Computed values

orthorhombic barium silver phosphide Ba2Ag3P4 (Ibam) by r2SCAN meta-GGA → Ba 5p PDOS per atom integrated over occupied states 6.0, EF-referenced center of mass of the occupied Ba 5p partial DOS -13.74 eV, Ag 4d PDOS per atom integrated over occupied states 9.8, EF-referenced center of mass of the occupied Ag 4d partial DOS -5.13 eV, P 3p PDOS per atom integrated over occupied states 4.2, EF-referenced center of mass of the occupied P 3p partial DOS -3.39 eV
monoclinic Li4P2O8·4H2O (P2_1/c) by r2SCAN meta-GGA → stiffness coefficient c11 64.8 GPa, stiffness coefficient c12 30.4 GPa, stiffness coefficient c13 30.8 GPa, stiffness coefficient c22 67.2 GPa, stiffness coefficient c23 23.0 GPa, stiffness coefficient c33 74.5 GPa
cubic VCrRuAl intermetallic (F-43m) by r2SCAN meta-GGA → V 3d PDOS per atom integrated over occupied states 3.8, EF-referenced center of mass of the occupied V 3d partial DOS -2.34 eV, Cr 3d PDOS per atom integrated over occupied states 5.1, EF-referenced center of mass of the occupied Cr 3d partial DOS -2.41 eV, Ru 4d PDOS per atom integrated over occupied states 7.4, EF-referenced center of mass of the occupied Ru 4d partial DOS -3.10 eV
orthorhombic Ti3Cr2La2Ba3O15 (Cmmm) by r2SCAN+U → bulk modulus B 186 GPa
hexagonal Fr2NaBi intermetallic (P6_3/mmc) by r2SCAN+rVV10 → average Fr Bader charge 0.58 e, average Na Bader charge 0.74 e, average Bi Bader charge -1.91 e
cubic ytterbium palladium antimonide YbPdSb (F-43m) by r2SCAN meta-GGA → avg. Bader vol. (Yb) 16.2 Å³, avg. Bader vol. (Pd) 22.7 Å³, avg. Bader vol. (Sb) 32.0 Å³
orthorhombic Mg2CuAg5 intermetallic (Pbam) by r2SCAN meta-GGA → absolute value of eQV_zz/h at the copper nucleus 7.32 MHz, highest Cu NQR frequency 3.73 MHz
rhombohedral strontium zinc rhodium oxide Sr2ZnRhO6 (R-3) by r2SCAN with spin–orbit coupling → MCA constant 0.38 MJ/m³, MAE 0.29 meV per magnetic atom